DFT results

Q: What does r2SCAN ΔSCF give for a Zn atom (with a share of the trapped electrons; neighbours O at 2.01, 2.02 and 2.03 Å; nearest metal Zn at 2.56 Å; 1.86 Å from the defect) at an O vacancy holding one H (charge -1; as H on metal; the missing O was bonded to 1 In and 2 Zn; nearest metals In at 1.7 Å, Zn at 1.8 Å, Zn at 1.9 Å, Zn at 2.5 Å and Zn at 3.2 Å) in InGaZnO4 (amorphous, low density, 5.24 g/cm³) (remark: not checked against measurements; a learned potential made the glass; metals trap two of the electrons, and in HSE06 such forms are almost never as stable as charge +1; without the cell's charged background, about 0.2 eV higher per unit of positive charge)?
A: The core-level Zn 2p binding-energy shift (relative to its element's mean in the defect-free film) is 0.14 eV.